First-principles data

r2SCAN+U+rVV10 shifted to the HSE06 gap gives MnBrF in P21/m an absorption threshold for vertical transitions at α = 1 μm⁻¹ of 5.11 eV, a calculated absorption edge offset above E_g of 0.56 eV, an absorption threshold for vertical transitions at α = 10 μm⁻¹ of 5.68 eV, a 589 nm absorption coefficient due to k-conserving transitions of 0.00 per μm and an ideal solar cell efficiency η (thickness L = 0.5 μm, direct absorption) of 0.0 %.

r2SCAN+U shifted to the HSE06 gap predicts that BiMn2O2(AsO4) in Pnma has an absorption threshold for vertical transitions at α = 1 μm⁻¹ of 3.96 eV, a calculated absorption edge offset above E_g of 0.84 eV, an absorption threshold for vertical transitions at α = 10 μm⁻¹ of 4.82 eV, a 589 nm absorption coefficient due to k-conserving transitions of 0.00 per μm and an ideal solar cell efficiency η (thickness L = 0.5 μm, direct absorption) of 0.7 %.

r2SCAN shifted to the HSE06 gap gives YAlTeO6 in P-31c an absorption threshold for vertical transitions at α = 1 μm⁻¹ of 5.97 eV, a calculated absorption edge offset above E_g of 0.33 eV, an absorption threshold for vertical transitions at α = 10 μm⁻¹ of 6.20 eV, a 589 nm absorption coefficient due to k-conserving transitions of 0.00 per μm and an ideal solar cell efficiency η (thickness L = 0.5 μm, direct absorption) of 0.0 %.

r2SCAN+rVV10 shifted to the HSE06 gap gives ordered Rb0.5Li0.5BBr4 in R-3 an absorption threshold for vertical transitions at α = 1 μm⁻¹ of 6.02 eV, a calculated absorption edge offset above E_g of 0.04 eV, an absorption threshold for vertical transitions at α = 10 μm⁻¹ of 6.38 eV, a 589 nm absorption coefficient due to k-conserving transitions of 0.00 per μm and an ideal solar cell efficiency η (thickness L = 0.5 μm, direct absorption) of 0.0 %.

r2SCAN shifted to the HSE06 gap predicts that ordered SrHf0.75Zr0.25O3 in P-1 has an absorption threshold for vertical transitions at α = 1 μm⁻¹ of 5.80 eV, a calculated absorption edge offset above E_g of 0.14 eV, an absorption threshold for vertical transitions at α = 10 μm⁻¹ of 6.15 eV, a 589 nm absorption coefficient due to k-conserving transitions of 0.00 per μm and an ideal solar cell efficiency η (thickness L = 0.5 μm, direct absorption) of 0.0 %.

r2SCAN+rVV10 shifted to the HSE06 gap predicts that CdInBr2F in P21/m has an absorption threshold for vertical transitions at α = 1 μm⁻¹ of 3.49 eV, a calculated absorption edge offset above E_g of 0.36 eV, an absorption threshold for vertical transitions at α = 10 μm⁻¹ of 3.91 eV, a 589 nm absorption coefficient due to k-conserving transitions of 0.00 per μm and an ideal solar cell efficiency η (thickness L = 0.5 μm, direct absorption) of 1.1 %.

r2SCAN shifted to the HSE06 gap with spin–orbit coupling predicts that Bi3SbO7 in C2221 has an absorption threshold for vertical transitions at α = 1 μm⁻¹ of 3.01 eV, a calculated absorption edge offset above E_g of 0.24 eV, an absorption threshold for vertical transitions at α = 10 μm⁻¹ of 3.53 eV, a 589 nm absorption coefficient due to k-conserving transitions of 0.00 per μm and an ideal solar cell efficiency η (thickness L = 0.5 μm, direct absorption) of 4.4 %.

r2SCAN+rVV10 shifted to the HSE06 gap predicts that GdScS2I2 in Pmm2 has an absorption threshold for vertical transitions at α = 1 μm⁻¹ of 3.15 eV, a calculated absorption edge offset above E_g of 0.24 eV, an absorption threshold for vertical transitions at α = 10 μm⁻¹ of 3.49 eV, a 589 nm absorption coefficient due to k-conserving transitions of 0.00 per μm and an ideal solar cell efficiency η (thickness L = 0.5 μm, direct absorption) of 3.0 %.

r2SCAN+U shifted to the HSE06 gap predicts that manganese iron cyclotetraphosphate (MnFeP4O12) in C2/c has an absorption threshold for vertical transitions at α = 1 μm⁻¹ of 5.62 eV, a calculated absorption edge offset above E_g of 1.19 eV, an absorption threshold for vertical transitions at α = 10 μm⁻¹ of 7.49 eV, a 589 nm absorption coefficient due to k-conserving transitions of 0.00 per μm and an ideal solar cell efficiency η (thickness L = 0.5 μm, direct absorption) of 0.0 %.

r2SCAN+rVV10 shifted to the HSE06 gap predicts that C7H6N4S in P-1 has an absorption threshold for vertical transitions at α = 1 μm⁻¹ of 2.88 eV, a calculated absorption edge offset above E_g of 0.04 eV, an absorption threshold for vertical transitions at α = 10 μm⁻¹ of 2.92 eV, a 589 nm absorption coefficient due to k-conserving transitions of 0.00 per μm and an ideal solar cell efficiency η (thickness L = 0.5 μm, direct absorption) of 5.7 %.

r2SCAN shifted to the HSE06 gap predicts that RaPdF4 in Cmc21 has an absorption threshold for vertical transitions at α = 1 μm⁻¹ of 3.75 eV, a calculated absorption edge offset above E_g of 0.02 eV, an absorption threshold for vertical transitions at α = 10 μm⁻¹ of 4.04 eV, a 589 nm absorption coefficient due to k-conserving transitions of 0.00 per μm and an ideal solar cell efficiency η (thickness L = 0.5 μm, direct absorption) of 0.4 %.

r2SCAN+rVV10 shifted to the HSE06 gap predicts that Fr3Ca2Cl7 in I4/mmm has an absorption threshold for vertical transitions at α = 1 μm⁻¹ of 6.41 eV, a calculated absorption edge offset above E_g of 0.12 eV, an absorption threshold for vertical transitions at α = 10 μm⁻¹ of 7.24 eV, a 589 nm absorption coefficient due to k-conserving transitions of 0.00 per μm and an ideal solar cell efficiency η (thickness L = 0.5 μm, direct absorption) of 0.0 %.

r2SCAN shifted to the HSE06 gap gives ordered Ba1.5Sr0.5ZnWO6 in R3m an absorption threshold for vertical transitions at α = 1 μm⁻¹ of 4.83 eV, a calculated absorption edge offset above E_g of 0.32 eV, an absorption threshold for vertical transitions at α = 10 μm⁻¹ of 4.94 eV, a 589 nm absorption coefficient due to k-conserving transitions of 0.00 per μm and an ideal solar cell efficiency η (thickness L = 0.5 μm, direct absorption) of 0.0 %.

r2SCAN shifted to the HSE06 gap predicts that BaCeBS4 in P21/m has an absorption threshold for vertical transitions at α = 1 μm⁻¹ of 3.27 eV, a calculated absorption edge offset above E_g of 0.28 eV, an absorption threshold for vertical transitions at α = 10 μm⁻¹ of 5.00 eV, a 589 nm absorption coefficient due to k-conserving transitions of 0.00 per μm and an ideal solar cell efficiency η (thickness L = 0.5 μm, direct absorption) of 1.2 %.

r2SCAN shifted to the HSE06 gap gives Li5TaO5 in C2/m an absorption threshold for vertical transitions at α = 1 μm⁻¹ of 5.65 eV, a calculated absorption edge offset above E_g of 0.24 eV, an absorption threshold for vertical transitions at α = 10 μm⁻¹ of 6.11 eV, a 589 nm absorption coefficient due to k-conserving transitions of 0.00 per μm and an ideal solar cell efficiency η (thickness L = 0.5 μm, direct absorption) of 0.0 %.

r2SCAN+rVV10 shifted to the HSE06 gap predicts that C3H5ClN4O4 in P21/c has an absorption threshold for vertical transitions at α = 1 μm⁻¹ of 3.32 eV, a calculated absorption edge offset above E_g of 0.06 eV, an absorption threshold for vertical transitions at α = 10 μm⁻¹ of 5.44 eV, a 589 nm absorption coefficient due to k-conserving transitions of 0.00 per μm and an ideal solar cell efficiency η (thickness L = 0.5 μm, direct absorption) of 1.9 %.